{"compound": "Sc₃Hf₂Zn₃", "space_group": "Immm, no. 71", "method": "r²SCAN", "E_form [eV/atom]": -0.27}